Computed values

amorphous InGaZnO4, O atom (neighbours Ga at 1.84 Å (which has 5 O), Ga at 1.85 Å (4 O), Zn at 1.91 Å (4 O)), defect-free, quenched sample 7, 1 eV broadening, energy scale calibrated to ZnO's measured peak by r2SCAN with a full core hole (remark: such values missed their lab check; a learned potential made the glass) => oxygen K-edge XAS onset (0.25 Mb cross-section threshold) 533.13 eV, centroid energy of the O K-edge absorption spectrum between 528 and 548 eV 538.74 eV, O K-edge XAS peak position (1st of 2 peaks) 535.8 eV, absorption peak position E_peak at the O K edge (peak 2 of 2) 538.1 eV